r²SCAN gives Ta12NbO33 (No. 5) (remark: has imaginary modes; may be too low, without LO-TO splitting) a high-frequency edge of the phonon DOS of 1037 1/cm. r²SCAN predicts that SrAgTeF (No. 129) has a high-frequency edge of the phonon DOS of 340 1/cm, an ω_LO,max at Γ of 340 1/cm, a mean vibrational frequency of 128 1/cm, a Debye temperature θ_D from the average phonon frequency of 245 K, a largest gap in the phonon spectrum of 25 1/cm and an E_ZPE of 23.8 meV/atom. r²SCAN predicts that SrCaZnP2 (No. 36) has a high-frequency edge of the phonon DOS of 334 1/cm, an ω_LO,max at Γ of 334 1/cm, a mean vibrational frequency of 184 1/cm, a Debye temperature θ_D from the average phonon frequency of 352 K, a largest gap in the phonon spectrum of 0 1/cm and an E_ZPE of 34.2 meV/atom. r²SCAN predicts that La2ScAlS6 (No. 14) has a high-frequency edge of the phonon DOS of 410 1/cm, an ω_LO,max at Γ of 410 1/cm, a mean vibrational frequency of 204 1/cm, a Debye temperature θ_D from the average phonon frequency of 392 K, a largest gap in the phonon spectrum of 0 1/cm and an E_ZPE of 38.0 meV/atom. r²SCAN gives NaSr3PdO6 (No. 167) (remark: may be too low, without LO-TO splitting) a high-frequency edge of the phonon DOS of 574 1/cm. r²SCAN gives Ca3NbN3 (No. 63) a high-frequency edge of the phonon DOS of 773 1/cm, a mean vibrational frequency of 298 1/cm, a Debye temperature θ_D from the average phonon frequency of 572 K, a largest gap in the phonon spectrum of 136 1/cm, an E_ZPE of 55.5 meV/atom and a constant-volume specific heat capacity at 298 K of 0.565 J/g·K. r²SCAN gives Ba2YBiO6 (No. 12) a high-frequency edge of the phonon DOS of 691 1/cm, a mean vibrational frequency of 265 1/cm, a Debye temperature θ_D from the average phonon frequency of 509 K, a largest gap in the phonon spectrum of 108 1/cm, an E_ZPE of 49.3 meV/atom and a constant-volume specific heat capacity at 298 K of 0.316 J/g·K. r2SCAN+rVV10 gives Ca2AuBi (No. 225) (remark: may be too low, without LO-TO splitting) a high-frequency edge of the phonon DOS of 225 1/cm. r²SCAN predicts that Ca3WO6 (No. 14) has a high-frequency edge of the phonon DOS of 817 1/cm, a mean vibrational frequency of 337 1/cm, a Debye temperature θ_D from the average phonon frequency of 647 K, a largest gap in the phonon spectrum of 63 1/cm, an E_ZPE of 62.7 meV/atom and a constant-volume specific heat capacity at 298 K of 0.490 J/g·K. r2SCAN+rVV10 gives BaCa5Te6 (No. 12) a high-frequency edge of the phonon DOS of 225 1/cm, an ω_LO,max at Γ of 225 1/cm, a mean vibrational frequency of 117 1/cm, a Debye temperature θ_D from the average phonon frequency of 224 K, a largest gap in the phonon spectrum of 0 1/cm and an E_ZPE of 21.7 meV/atom. r²SCAN gives Ge2TeS (No. 11) a high-frequency edge of the phonon DOS of 317 1/cm, an ω_LO,max at Γ of 301 1/cm, a mean vibrational frequency of 127 1/cm, a Debye temperature θ_D from the average phonon frequency of 244 K, a largest gap in the phonon spectrum of 35 1/cm and an E_ZPE of 23.6 meV/atom. r²SCAN predicts that Li3P7 (P212121) has a high-frequency edge of the phonon DOS of 485 1/cm, an ω_LO,max at Γ of 485 1/cm, a mean vibrational frequency of 278 1/cm, a Debye temperature θ_D from the average phonon frequency of 532 K, a largest gap in the phonon spectrum of 44 1/cm and an E_ZPE of 51.6 meV/atom.